Calculations on amorphous (ZnO)$_{0.557}$(GeO$_2$)$_{0.206}$(WO$_3$)$_{0.206}$(In$_2$O$_3$)$_{0.031}$ with r2SCAN+rVV10 (remark: a learned potential made the glass) yield a mass density (ρ) of 5.761 g/cm3, a Young modulus of 69.8 GPa, an average cation coordination number of 4.54, an average distance between bonded atoms of 1.923 Å and an energy of formation of -1.85 eV/atom.

With r2SCAN+rVV10, we obtain for amorphous (ZnO)$_{0.787}$(SiO$_2$)$_{0.149}$(In$_2$O$_3$)$_{0.064}$ (remark: a learned potential made the glass) a mass density (ρ) of 5.234 g/cm3, a Young modulus of 96.5 GPa, an average cation coordination number of 4.31, an average distance between bonded atoms of 1.964 Å and an energy of formation of -1.85 eV/atom.

Calculations on amorphous Si$_5$Sb$_{11}$Se$_{84}$ with r2SCAN+rVV10 (remark: a learned potential made the glass) yield a mass density (ρ) of 4.374 g/cm3, a Young modulus of 13.3 GPa, a mean coordination number of 2.23, an average distance between bonded atoms of 2.434 Å and an energy of formation of -0.0547 eV/atom.

Calculations on amorphous (B$_2$O$_3$)$_{0.351}$(SiO$_2$)$_{0.649}$ with r2SCAN+rVV10 (remark: a learned potential made the glass) yield a mass density (ρ) of 2.117 g/cm3, a Young modulus of 42.9 GPa, an average cation coordination number of 3.47, an average distance between bonded atoms of 1.506 Å and an energy of formation of -2.75 eV/atom.